Calculated properties

HSE06 run on famatinite-type Cu3AsSe4, -0.8% strain applied along the [001] axis finished: volume per atom = 21.6 Å3/atom
PBEsol run on wolframite-type NiMoO4 (P2/c), -1.2% uniaxial strain along [100] (remark: not the ground state) finished: volume per atom = 10.2 Å3/atom